Calculated properties

Compound & Symmetry & Theory & MLFF-relaxed volume [Å3/atom] & E$_{form}$ (relaxed and evaluated with an ML potential) [eV/atom] & Distance to the convex hull for the structure optimised solely with a machine-learnt potential [meV atom⁻¹] \\
\hline
Y$_2$ScRu$_2$ & P4/mbm, No. 127 & a learned potential, which relaxed it where DFT didn't & 21.45 & -0.292 & 113 \\
CaY$_5$P$_4$ & P$\bar{3}$m1, No. 164 & a learned potential, which relaxed it where DFT didn't & 26.00 & -1.441 & 37 \\
Ti2W5Co & P4/mmm & a learned potential, which relaxed it where DFT didn't & 15.25 & -0.094 & 36 \\
Rh$_2$S$_3$ & R$\bar{3}$c, No. 167 & a learned potential, which relaxed it where DFT didn't & 15.93 & -0.579 & 15 \\
Y$_2$Ru$_2$In & P4/mbm, No. 127 & a learned potential, which relaxed it where DFT didn't & 20.92 & -0.375 & 64 \\
NaCaBO$_3$ & P$\bar{6}$2m, No. 189 & a learned potential, which relaxed it where DFT didn't & 12.46 & -2.852 & 24 \\
IrY₂LiI₂ & P-3m1 & a learned potential, which relaxed it where DFT didn't & 27.01 & -1.126 & 67 \\
Sc$_3$Be$_2$P$_2$ & R$\bar{3}$m, No. 166 & a learned potential, which relaxed it where DFT didn't & 15.96 & -0.975 & 52 \\
Rh$_3$S$_2$ & R32, No. 155 & the learned potential PET-MAD, at its own relaxed structure and not DFT's & 15.64 & -0.317 & 152 \\
Nb$_5$As$_2$I$_8$ & C2/m, No. 12 & a learned potential, which relaxed it where DFT didn't & 30.70 & -0.579 & 119 \\
NbMo$_2$C & I4/mmm, No. 139 & the learned potential PET-MAD, at its own relaxed structure and not DFT's & 13.97 & -0.259 & 76 \\
RbPd$_4$Ge$_3$ & P4/mmm, No. 123 & a learned potential, which relaxed it where DFT didn't & 19.97 & -0.338 & 178 \\